Simulation summary

compound & space group & method & energy of mixing from NbSe2 and NbS2 in the R3m structure [meV/atom] \\
\hline
Nb3SeS5 & Cm & rev-vdW-DF2 & -1.461 \\
Nb$_3$Se$_5$S & No. 8 & PBE+D3(BJ) & -1.157 \\
Nb$_3$Se$_2$S$_4$ & No. 1 & PBE+D3(BJ) & -1.602 \\